Computed values

| compound | symmetry | system | functional | remark | result |
|---|---|---|---|---|---|
| InGaZnO4 (amorphous, low density, 5.53 g/cm³) | - | O atom (bonded to 2 In, 1 Ga and 1 Zn at 1.86 to 2.30 Å), no defects, quench #2 | LAK on r²SCAN geometries | such values missed their lab check; a learned potential made the glass | electric quadrupole coupling constant C_Q of the O-17 nucleus -0.85 MHz |
| gas-phase reaction CH3CCCCH → CH2CCCCH + H | - | - | a collision-limit estimate on CCSD(T)//PBE0-D3(BJ) with Lindemann falloff | not checked against measurements | common logarithm of an upper bound to k in s⁻¹ at 300 °C, N2 bath gas at 100 Pa -16.8 |
| W | No. 229 | crystal surface cut parallel to the (5 4 -1) plane, non-reconstructed, misoriented from the (110) plane | PBEsol | not checked against measurements | surface energy σ 3.78 J/m² |
| HfZrO4 (hafnium zirconium oxide) | No. 4 | Si_Hf, ordered alloy, at the chemical-potential limit that minimizes the defect formation energy, μ_Si = -7.11 eV and μ_Hf = -9.21 eV referenced to the elements | r²SCAN with HSE06 band edges | not checked against measurements | energy of formation for net charge 0 with the electron chemical potential at the VBM 2.68 eV; energy of formation for net charge -1 with the electron chemical potential at the VBM 7.44 eV; energy of formation for net charge -2 with the electron chemical potential at the VBM 12.42 eV; defect formation energy at mid-gap 2.68 eV |
| gaseous CFBr2 | - | name: dibromofluoromethyl radical | B2GP-PLYP-D3(BJ)//ωB97X-D3(BJ) | - | ionization energy (adiabatic) 7.97 eV |
| Cu | No. 225 | freestanding (111) thin film (t = 1.24 nm), 6 layers of atoms, upper face decorated with ordered hydrogen adatoms at an areal density of 9 nm⁻² | r2SCAN | - | relaxed interlayer distance between layers 1 and 2 from the top 2.092 Å; relaxed interlayer distance between layers 2 and 3 from the top 2.062 Å; relaxed interlayer distance between layers 3 and 4 from the top 2.065 Å |
| third transition state in the aqueous cleavage of the Ge-O bond of Ge(OH)3-OH by HCl | - | 3 further explicit waters, etchant at 1 mol/L, its parts already together, associative path; at this point: Ge-O breaks | ωB97M-V/SMD//B3LYP-D4 | - | Wiberg bond order between the central Ge and the leaving O 0.11; IAO partial charge of the central Ge 1.61 e; IAO charge on the leaving O -0.77 e |
| the reaction CH3CH* → CH2CH* + H* on Al/Ni-terminated NiAl(110) | - | - | harmonic transition-state theory on rev-vdW-DF2 | this method missed its lab check on barriers | log10(k_1/s⁻¹), forward step, T = 200 °C 7.4; log10(k_1/s⁻¹), forward step, T = 300 °C 8.3; log10(k_1/s⁻¹), forward step, T = 400 °C 8.9; log10 of the backward rate constant in site⁻¹ s⁻¹ at 300 °C and unit coverages 7.1 |
| F-decorated O vacancy near the interface of amorphous SiO2 on amorphous InGaZnO4 (interface model 2) | - | 5.7 Å into the a-SiO2 from interface 2 | HISS | one site in one model; not checked against measurements | binding energy with respect to atomic F (positive = exothermic binding), q = +1 → +1 7.04 eV; binding energy with respect to atomic F (positive = exothermic binding), q = 0 → 0 5.55 eV; energy released on binding a free F atom, with the Fermi level at the valence-band maximum of amorphous InGaZnO4 3.69 eV; binding energy of F relative to a free F atom (positive if bound), Fermi level at midgap of amorphous InGaZnO4 5.46 eV; energy required to remove the F atom to a free atom, with the Fermi level at the CBM of amorphous InGaZnO4 6.28 eV |
| silanol-terminated SiO2 (α-cristobalite, (101) face) with 4.9 single ≡Si–OH sites per nm² | - | surface O atom (bonded to Si, and to Hf of the adsorbate; 0.4 Å below the adsorbate-free surface's top heavy atom) beside the adsorbed product of the step O-Hf(OEt)3* + H2O → O-Hf(OH)(OEt)2* + EtOH (earlier: Hf(OEt)4 monomer binds at O-H and loses OEt as EtOH), 0.61 nm⁻² coverage | r²SCAN+rVV10 | the product may have lower forms | r(O-Si) 1.60 Å; O(surface)-Hf(adsorbate) bond distance 1.94 Å |
| Pb2ZrTiO6 (lead zirconium titanium oxide) | No. 160 | Ru_i | r2SCAN | the spin is unsure; a lower state may be missing; this charge state isn't settled | on-site magnetic moment of Ru in the +5 charge state, integrated over the PAW sphere 1.95 μ_B; on-site magnetic moment of Ru in the +4 charge state, integrated over the PAW sphere 1.45 μ_B; on-site magnetic moment of Ru in the +1 charge state, integrated over the PAW sphere 0.59 μ_B |
| H2Se adsorbed on bare Ir(111) | - | coverage 0.98 per nm², intact | r²SCAN+rVV10 | this method missed its lab check; at best metastable, as a reacted form is lower in r2SCAN+rVV10 | adsorption energy, defined as E(adsorbate/surface) − E(surface) − E(free adsorbate) -1.27 eV |
| HCl on the fully Si–Cl terminated Si(111) surface | - | coverage 0.87 × 10¹⁴ cm⁻², molecular state | CCSD(T)-corrected RPA+rSE//r²SCAN+rVV10 | not checked against measurements | adsorption energy, defined as E(adsorbate/surface) − E(surface) − E(free adsorbate) -0.15 eV |
| WN (tungsten nitride) | No. 221 | Si impurity, chemical potentials bounded by the elemental phases or spontaneous vacancy formation, competing compounds not considered | PBEsol on r²SCAN geometries | not checked against measurements; this route is in doubt | equilibrium E_a for interstitial diffusion from the ground-state site, W-rich 6.93 eV; equilibrium E_a for interstitial diffusion from the ground-state site, N-rich 6.93 eV |
| zinc-blende BP | F-43m | Ge on P's site, charge -1, no free-carrier scattering | HSE06 (partly with r²SCAN force constants) + T-matrix and Boltzmann transport | the same calculation in r2SCAN missed its lab check on dopants that give free carriers | lattice thermal conductivity κ_L (300 K, 1e17 defects/cm³) 532 W/m-K; κ_ph (T = 300 K, n_def = 1 × 10¹⁸ cm⁻³) 508 W/m-K; phononic thermal conductivity at room temperature with 1 × 10¹⁹ defects per cubic centimetre 397 W/m-K; κ_latt(300 K) at a defect concentration of 1×10²⁰ cm⁻³ 213 W/m-K; lattice thermal conductivity at room temperature for a defect concentration of 1 × 10²¹ cm⁻³ 81.9 W/m-K |
| germanium (100) surface, initially bare with p(2×2) buckled dimers, with 0.8 × 10¹⁴ O atoms/cm² adsorbed | - | A = 1.28 nm² per surface cell | RPBE//r²SCAN+rVV10 | a rebuilt layer, which a real surface needn't reach; r2SCAN+rVV10 missed its lab check on level shifts | vacuum-level shift ΔE_vac from the unmodified surface, with the slab-interior potential as reference 0.05 eV |
| C | No. 227 | tensile axis ∥ [210], all other σ_ij = 0 | HSE06 on r²SCAN geometries | the same calculation in r2SCAN missed its lab check; in r2SCAN an instability sets in before the peak | tensile σ_ideal (estimated at r2SCAN ε_peak) 143.4 GPa |
| AsH3 adsorbed on bare anatase TiO2(101) | - | coverage 0.86 per nm², intact | RPBE-D3//r²SCAN+rVV10 | not checked against measurements | adsorption energy, defined as E(adsorbate/surface) − E(surface) − E(free adsorbate) -0.51 eV |
| added aluminum atom in amorphous SiOₓ at x = 1.75 | - | total charge +1, E_F halfway between the band edges, sample mean over cells with the metal at each cell's lowest-energy site | r2SCAN | not checked against measurements; the glass is a bond-switching model | heat of solution relative to bulk Al 1.60 eV; solution energy relative to a free Al atom -1.98 eV |
| dissociative attachment process e + MoCl3I → Cl⁻ + MoCl2I in the gas phase | - | - | r²SCAN-D4//ωB97X-D3(BJ) | not checked against measurements | thermodynamic energy threshold E_thr at 0 K 0.13 eV |
| CdTe (cadmium telluride) | No. 216 | glide on (111) with slip vector 1/2[1-10], shuffle set, 3% compressive strain normal to the slip plane, including work against the constant normal stress | PBEsol on r²SCAN geometries | not checked against measurements | γ_usf, relaxed parallel as well as perpendicular to the slip plane 323 mJ/m² |
| the gas-phase dissociative electron attachment e⁻ + SiF3(SH) → SiF2(SH)⁻ + F | - | - | B2GP-PLYP-D3(BJ)//ωB97X-D3(BJ) | not checked against measurements | thermodynamic energy threshold E_thr at 0 K 4.54 eV |
| gaseous BH2(AsH3) | - | name: (arsine)dihydridoboron | CCSD(T)//ωB97X-D3(BJ) | not checked against measurements | VDE of the rearranged anion 3.29 eV |
| a single Ru adatom at an A step (with a square microfacet), with Cu in every third site of its edge, of Ru(0001) | - | - | transition-state theory on PBEsol | the same calculation in r2SCAN+rVV10 missed its lab check on barriers; the added element's arrangement is assumed | hop-over (roll-over) step-descent rate per path at 25 °C 2e-05 s⁻¹; hop-over (roll-over) step-descent rate per path at 100 °C 0.054 s⁻¹; hop-over (roll-over) step-descent rate per path at 250 °C 460 s⁻¹; hop-over (roll-over) step-descent rate per path at 400 °C 68000 s⁻¹ |